Simulation summary

HSEsol gives tetragonal MgHg2Cd2Te5 in I-4m2 a calculated electronic band gap of 1.01 eV. HSE06 gives Hf8Te7Se32S in C2/m a calculated electronic band gap of 0.92 eV. G0W0 with spin-orbit coupling gives monoclinic Mg2InSbN4 in Pc a calculated electronic band gap of 2.62 eV. DD-RSH-CAM with spin-orbit coupling gives NbVO5 in P4/nmm a calculated electronic band gap of 4.22 eV. HSE06 predicts that monoclinic PtGa8Ge3Br32 in C2/m has a calculated electronic band gap of 2.55 eV. HSE06 predicts that rhombohedral TlSbTe2 in R-3m has a calculated electronic band gap of 0.33 eV. HSE06 predicts that orthorhombic YF3 in Pnma has a calculated electronic band gap of 10.26 eV. PBEsol gives rhombohedral CuNiS2 in R3m a calculated electronic band gap of 0.00 eV.